{"formula": "Mo(PhMe)2 adsorbed on Mo(110) precovered with 9.1 CO per nm²", "case": "1.75 nm² cell", "xc": "optB88-vdW//rev-vdW-DF2", "remark": "the same calculation in rev-vdW-DF2 missed its lab check on clean surfaces", "adsorption energy, with more negative values meaning stronger binding [eV]": -1.94, "ΔE_ads relative to the clean surface (positive = weaker adsorption) [eV]": 0.00}
{"formula": "N2H4 on the monoclinic HfO2(-111) facet, hydroxylated with 2.3 terminal and 2.3 bridging OH per nm² and carrying 2.3 H2O per nm²", "case": "coverage 0.76 × 10¹⁴ cm⁻², molecular state", "xc": "r2SCAN+rVV10", "remark": "not checked against measurements", "Ead (negative values indicate attraction to the surface) [eV]": -1.52}
{"formula": "Si(CH3)3(OH)/W(110)", "xc": "optB88-vdW//rev-vdW-DF2", "remark": "the same calculation in rev-vdW-DF2 missed its lab check", "adsorption energy, with more negative values meaning stronger binding [eV]": -1.13, "formation energy ΔEf with respect to gaseous CH4, SiH4, H2O and H2 [eV]": -1.34}
{"formula": "MeOH adsorbed on β-Si3N4(0001) with 6.0 Cl and 6.0 NH per nm²", "case": "coverage 0.67 × 10¹⁴ cm⁻², molecular state", "xc": "HSE06-D3//r2SCAN+rVV10", "remark": "not checked against measurements", "Ead (negative values indicate attraction to the surface) [eV]": -0.23}
{"formula": "HBr adsorbed on Ge(111), with one Cl on each top Ge atom", "case": "coverage 0.80 per nm², intact", "xc": "ωB97M-V//r2SCAN+rVV10", "remark": "not checked against measurements", "Ead (negative values indicate attraction to the surface) [eV]": -0.16}
{"formula": "SiMe4 adsorbed on Si(111), with one Cl on each top Si atom", "case": "coverage 0.87 × 10¹⁴ cm⁻², molecular state", "xc": "ωB97M-V//r2SCAN+rVV10", "remark": "not checked against measurements", "Ead (negative values indicate attraction to the surface) [eV]": -0.34}
{"formula": "SiH2Cl2 adsorbed at a fluorinated α-Al2O3(0001) surface carrying 5.1 singly coordinated and 5.1 bridging F atoms per nm²", "case": "coverage 0.73 × 10¹⁴ cm⁻², molecular state", "xc": "r2SCAN+rVV10", "remark": "not checked against measurements; at best metastable, as a reacted form is lower in r2SCAN+rVV10", "Ead (negative values indicate attraction to the surface) [eV]": -0.49}
{"formula": "Si2H6 on NiSi(111), Ni/Si-terminated, precovered with EtCp at 1.9 nm⁻²", "case": "1.54 nm² of surface per periodic cell", "xc": "rev-vdW-DF2", "remark": "this method missed its lab check on clean surfaces", "adsorption energy, with more negative values meaning stronger binding [eV]": -0.46}
{"formula": "Ru(dmbd)(CO)3 adsorbed on Ru(10-15)", "case": "dmbd: 2,3-dimethylbutadiene", "xc": "optB88-vdW//rev-vdW-DF2", "remark": "the same calculation in rev-vdW-DF2 missed its lab check", "adsorption energy, with more negative values meaning stronger binding [eV]": -4.67, "ΔEf [Ru(s), CH4(g), H2O(g), H2(g) reference] [eV]": 6.19}
{"formula": "Cu(dmap)2 adsorbed on Al-terminated θ-CuAl2(001) precovered with 5.5 C2H5 per nm²", "case": "1.83 nm² cell, dmap: 1-dimethylamino-2-propoxide", "xc": "optB88-vdW//rev-vdW-DF2", "remark": "the same calculation in rev-vdW-DF2 missed its lab check on clean surfaces; the surface itself rearranges; the layer rearranges into a higher form than its reference, and a lower one may exist; an adsorbed state may be short-lived; it may split as it lands", "adsorption energy, with more negative values meaning stronger binding [eV]": -1.24}
{"formula": "atomic N on hydroxylated m-ZrO2(001) (7.5 bridging OH/nm²)", "case": "areal density of adsorbates: 0.93 nm⁻²", "xc": "HSE06-D3//r2SCAN+rVV10", "remark": "not checked against measurements; a bond of the surface opens", "Ead (negative values indicate attraction to the surface) [eV]": -1.72, "adsorption energy per half N2 molecule consumed, free N2 as reference [eV]": 3.19}
{"formula": "O2 adsorbed on the Ir(211) surface with 1.6 preadsorbed acetylacetonate ligands per nm²", "case": "1.82 nm² cell, acac: acetylacetonate", "xc": "optB88-vdW//rev-vdW-DF2", "remark": "the same calculation in rev-vdW-DF2 missed its lab check on clean surfaces; an adsorbed state may be short-lived; only a state on top of the layer, and a chemisorbed one may have been missed; the layer has a lower arrangement that the search missed; the search may have missed a lower arrangement of the layer", "adsorption energy, with more negative values meaning stronger binding [eV]": -0.26}
{"formula": "Mo(CO)6* on N(CH3)2-precovered Si-terminated t-MoSi2(112) (3.6 N(CH3)2 per nm²)", "case": "1.65 nm² of surface per periodic cell", "xc": "rev-vdW-DF2", "remark": "this method missed its lab check on clean surfaces", "adsorption energy, with more negative values meaning stronger binding [eV]": -0.40}
{"formula": "CH3 on the Al/Ni-terminated NiAl(110) surface at an initial Ni adatom coverage of 22.4 nm⁻²", "case": "0.94 nm² of surface per periodic cell", "xc": "optB88-vdW//rev-vdW-DF2", "remark": "the same calculation in rev-vdW-DF2 missed its lab check on clean surfaces; the surface itself rearranges; the program warned about an electronic state; the layer rearranges into a lower form than its reference", "adsorption energy, with more negative values meaning stronger binding [eV]": -2.39, "ΔE_ads relative to the clean surface (positive = weaker adsorption) [eV]": -0.80}
{"formula": "Sn(NMe2)4 adsorbed on fluorinated bixbyite In2O3(111), with 3.4 bridging F per nm²", "case": "coverage 0.56 × 10¹⁴ cm⁻², molecular state", "xc": "ωB97M-V//r2SCAN+rVV10", "remark": "not checked against measurements; a bond of the surface opens", "Ead (negative values indicate attraction to the surface) [eV]": -2.93}
{"formula": "ZrCp(NMe2)3 adsorbed on GaN(0001), with OH on three in four of the top Ga atoms and H2O on the rest", "case": "coverage 0.95 × 10¹⁴ cm⁻², molecular state", "xc": "rev-vdW-DF2//r2SCAN+rVV10", "remark": "not checked against measurements; the slab has an unscreened polarization field; the surface is metastable, as it has a lower form", "Ead (negative values indicate attraction to the surface) [eV]": -0.69}